Nb2WSi6 [C222], neutral Nb vacancy, 36-atom cell; r2SCAN meta-GGA; D(E) averaged from about 0.4 eV below to about 0.4 eV above E_F: 0.269 states/eV per atom
Zn₂AgBa [R3̄m, no. 166], neutral Zn_Ag center, supercell size: 32 atoms; r2SCAN meta-GGA; D(E) averaged from about 0.4 eV below to about 0.4 eV above E_F: 0.625 states/eV per atom
Ta3CN2 [P-6m2]; HSE06 hybrid DFT; D(E) averaged from about 0.4 eV below to about 0.4 eV above E_F: 0.293 states/eV per atom
Al₂Hf₅N₃ [R3̄m, no. 166], neutral Vac_Al center, supercell size: 40 atoms; r2SCAN meta-GGA; D(E) averaged from about 0.4 eV below to about 0.4 eV above E_F: 0.394 states/eV per atom
Sn₃Ge₆Si [Cm, no. 8]; SOGGA; D(E) averaged from about 0.4 eV below to about 0.4 eV above E_F: 0.065 states/eV per atom
Nb₄Ta₂W [C2/m, no. 12]; r2SCAN meta-GGA; D(E) averaged from about 0.4 eV below to about 0.4 eV above E_F: 1.166 states/eV per atom; formation energy referenced to the C2/m phases of WNb₆ and WTa₆: -1.691 meV atom⁻¹
HfTi₃CN₃ [Amm2, no. 38], neutral Cᵢ center, supercell size: 32 atoms; DFT-LDA; D(E) averaged from about 0.4 eV below to about 0.4 eV above E_F: 0.348 states/eV per atom
WNb₃HfC₅ [R3m, no. 160], Zr_Hf center, sublattice concentration 1/4; HISS (remark: doubtful: the cells may differ in a second way, such as a distortion that only some of them made, so their differences needn't come from the stated change); D(E) averaged from about 0.4 eV below to about 0.4 eV above E_F: 0.244 states/eV per atom
Si₄C [Imm2, no. 44], As_Si center (site 2 of 5), sublattice concentration 1/40; r2SCAN meta-GGA; D(E) averaged from about 0.4 eV below to about 0.4 eV above E_F: 0.087 states/eV per atom
Zn₃AuBa₂ [Fmmm, no. 69]; HSE06 hybrid DFT (remark: doubtful: it relaxed to a cell whose proportions differ from the given one's by over 8%); D(E) averaged from about 0.4 eV below to about 0.4 eV above E_F: 0.600 states/eV per atom
NbTi₅CN₅ [P3m1, no. 156]; HSE06 hybrid DFT; D(E) averaged from about 0.4 eV below to about 0.4 eV above E_F: 0.293 states/eV per atom
Pt₄ScCa₂Si₃ [C222, no. 21], neutral Si_Pt center (site 2 of 3), supercell size: 30 atoms; HISS; D(E) averaged from about 0.4 eV below to about 0.4 eV above E_F: 0.394 states/eV per atom
Pt4TiSi3 [Cmm2]; r2SCAN meta-GGA (remark: doubtful: the cells may differ in a second way, such as a distortion that only some of them made, so their differences needn't come from the stated change); D(E) averaged from about 0.4 eV below to about 0.4 eV above E_F: 0.352 states/eV per atom
Fe₃Mn₂Ge₃ [R3̄m, no. 166]; DFT (PBEsol) (remark: doubtful); D(E) averaged from about 0.4 eV below to about 0.4 eV above E_F: 0.750 states/eV per atom; near-E_F spin polarization: 29.93 %; max. atomic spin moment m_s: 2.448 μB; magnetocrystalline anisotropy energy E_MCA (positive favors an easy axis): 0.019 meV atom⁻¹; magnetocrystalline anisotropy energy density (positive for an easy axis): 0.271 MJ/m³; orbital moment of the most magnetic element: 0.013 μB
IrFe₃Si₄ [R3, no. 146]; DFT-LDA; D(E) averaged from about 0.4 eV below to about 0.4 eV above E_F: 0.762 states/eV per atom; near-E_F spin polarization: 0.36 %; max. atomic spin moment m_s: 0.347 μB
Sn₃InAu₂ [P6̄m2, no. 187], neutral Vac_Au center (next to 2 Au and 6 Sn), supercell size: 36 atoms; rMS-RPBEl; D(E) averaged from about 0.4 eV below to about 0.4 eV above E_F: 0.449 states/eV per atom